r²SCAN run on Sc2SrS4 [Pnma, orthorhombic], (101)-oriented surface, top layer S, then ScS and, on the other side, top layer S, then ScS, S and S finished: mean surface excess energy per unit area = 0.78 J m⁻², occupied surface-state energy relative to the VBM = 0.17 eV, average isotropic surface stress (positive = tensile) = 0.5 N/m
r²SCAN run on Ni4HfP2 [P4_2/mnm, tetragonal], (110)-oriented surface, top layer Hf2P2, then 2 Ni and, on the other side, top layer 2 Ni, then 2 Ni and P finished: mean surface excess energy per unit area = 2.13 J m⁻², average isotropic surface stress (positive = tensile) = 2.5 N/m
r²SCAN run on UAl2 [Fd-3m], (100) surface, ending in 2 Al over U and, on the other side, ending in U over 2 Al finished: mean surface excess energy per unit area = 1.57 J m⁻², average isotropic surface stress (positive = tensile) = 1.1 N/m
r²SCAN run on Zn2SnGeN4 [I-4], (110) surface, ending in ZnGeN2 over N and, on the other side, ending in N over ZnSn finished: mean surface excess energy per unit area = 1.79 J m⁻², occupied surface-state energy relative to the VBM = 0.22 eV, average isotropic surface stress (positive = tensile) = -0.2 N/m